DFT results

lanthanum tin selenide La<sub>4</sub>SnSe<sub>3</sub> (I4/mmm), (1 0 0) surface, 6.1 Å thick film | HISS | calculated band gap E<sub>g</sub> 0.00 eV
cesium strontium manganese bromide Cs<sub>2</sub>SrMnBr<sub>6</sub> (P-3m1), (10-10) surface, 20.0 Å thick film | WC | calculated band gap E<sub>g</sub> 2.14 eV
Rh<sub>8</sub>Pt intermetallic (I4/mmm), (1 1 0) surface, 11.4 Å thick film | HSE06 hybrid DFT | calculated band gap E<sub>g</sub> 0.00 eV
CaFe2Si2 (I4/mmm), (101) surface, 3.6 Å film | HSE12s | calculated band gap E<sub>g</sub> 0.00 eV